Computed values

Task: estimate the HSE06 result for monoclinic MoLuO4I [C2/m, no. 12].
Answer: density 5.789 g/cm³, mean distance to the nearest neighbour 2.015 Å, lattice constant a 12.88 Å, lattice constant b 5.625 Å, lattice constant c 7.426 Å and β of the conventional cell 99.90 °

Q: What does r2SCAN give for monoclinic In3AlGa2P5Bi [Cm, no. 8]?
A: The density is 4.902 g/cm³, the mean distance to the nearest neighbour is 2.448 Å, the lattice constant a is 15.27 Å, the lattice constant b is 4.103 Å, the lattice constant c is 9.820 Å and the β of the conventional cell is 105.5 °.